Computed values

| Crystal | Case | Method | Remark | Result |
|---|---|---|---|---|
| a Si dangling bond (backed by two N and one O) with added F near the interface of Si4O5N2 on Si(001) | 1.9 Å into the amorphous Si4O5N2 from interface 1 | HISS | one site in one model; the site was built around H, so may be tight; a lower structure may be missing; not checked against measurements | binding energy E_b referenced to an isolated F atom, positive for a bound state, with the defect charge unchanged at 0 6.84 eV; dissociation energy to release a free F atom with the Fermi level at the VBM of Si (positive if bound) 5.55 eV; binding energy E_b with respect to a free F atom (E_F at Si mid-gap, E_b > 0 if bound) 6.26 eV; fluorine binding energy referenced to the free atom for a Fermi level at the silicon conduction band edge (positive when bound) 6.84 eV |
| an O vacancy with added F near the interface of amorphous HfO2 on amorphous InGa3Zn2O8 | 0.2 Å into the amorphous HfO2 from interface 1 | r2SCAN meta-GGA | one site in one model; includes a wider rearrangement of the stack; a lower structure may be missing; not checked against measurements | dissociation energy for release of a free F atom, E_F = E_VBM of a-InGa3Zn2O8 2.77 eV; energy required to remove the F atom to a free atom, with the Fermi level at midgap of amorphous InGa3Zn2O8 3.62 eV; detachment energy of fluorine as a free atom when the Fermi level lies at the conduction band edge of amorphous InGa3Zn2O8 4.48 eV |
| V_O + F near the interface of a-Al2O3 on a-InGaZnO4 | 2.5 Å deep in a-InGaZnO4, measured from interface 2 | HISS | one site in one model; not checked against measurements | detachment energy of fluorine as a free atom when the Fermi level lies at the conduction band edge of amorphous InGaZnO4 4.18 eV |
| V_O + F near the interface of a-SiO2 on a-InGaZnO4 | 1.3 Å deep in a-InGaZnO4, measured from interface 1 | r2SCAN meta-GGA | one site in one model; a lower structure may be missing; not checked against measurements | dissociation energy for release of a free F atom, E_F = E_VBM of a-InGaZnO4 3.58 eV; energy required to remove the F atom to a free atom, with the Fermi level at midgap of amorphous InGaZnO4 4.33 eV; detachment energy of fluorine as a free atom when the Fermi level lies at the conduction band edge of amorphous InGaZnO4 5.09 eV |
| nitrided SiO2 on Si(001) | Si dangling bond (backed by three Si, a model of the Pb1 centre) with added F near the interface, 0.6 Å into the Si from interface 2 | r2SCAN meta-GGA | one site in one model; the site was built around H, so may be tight; a lower structure may be missing; not checked against measurements | binding energy E_b referenced to an isolated F atom, positive for a bound state, with the defect charge unchanged at 0 5.82 eV; dissociation energy to release a free F atom with the Fermi level at the VBM of Si (positive if bound) 5.82 eV; binding energy E_b with respect to a free F atom (E_F at Si mid-gap, E_b > 0 if bound) 5.82 eV; fluorine binding energy referenced to the free atom for a Fermi level at the silicon conduction band edge (positive when bound) 5.68 eV |
| V_O + F near the interface of a-HfO2 on a-InGaZnO4 | 0.8 Å deep in a-InGaZnO4, measured from interface 1 | HSE06 hybrid DFT | one site in one model; a nearby site is lower; a lower state of another sort isn't counted; includes a wider rearrangement of the stack; a lower structure may be missing; not checked against measurements | dissociation energy for release of a free F atom, E_F = E_VBM of a-InGaZnO4 1.24 eV; energy required to remove the F atom to a free atom, with the Fermi level at midgap of amorphous InGaZnO4 2.55 eV; detachment energy of fluorine as a free atom when the Fermi level lies at the conduction band edge of amorphous InGaZnO4 3.86 eV |